| Formula | Case | Method | Remark | TS imaginary frequency (lower bound) [cm⁻¹] |
|---|---|---|---|---|
| α-cristobalite SiO2(101) with 4.9 single silanols per nm² | reaction Sn-O-H* + SiCl4 → Sn-O-SiCl3* + HCl (next cycle's ligand exchange; following O-H* + SnCl4 → O-SnCl3* + HCl and then O-SnCl3* + H2O → O-SnCl2(OH)* + HCl and then O-SnCl2(OH)* + H2O → O-SnCl(OH)2* + HCl and then O-SnCl(OH)2* + H2O → O-Sn(OH)3* + HCl; the grafted Sn is bonded to one O and one OH of the surface), 1.63 nm² cell | r²SCAN+rVV10 | the starting surface has a lower form; so low a frequency is only rough | 127 |
| H-Ge(111) surface with each top Ge atom singly terminated | etch step (*Ge)SiH2F → *GeF + SiH2(g) (SiH2 leaving), computational cell spanning 1.25 nm² in the surface plane | r²SCAN+rVV10 | other bonds change too; the saddle covers only part of the step; so low a frequency is only rough | 128 |
| clean (10-10) facet of AlN | etch step CF3I(g) → CF2 (on 1 Al) + F (on 1 Al) + I (on 1 Al), where the CF2 is held only through its F, with no bond from its C to the surface (CF3I breaking its C-I bond), computational cell spanning 0.93 nm² in the surface plane | r²SCAN+rVV10 | so low a frequency is only rough | 159 |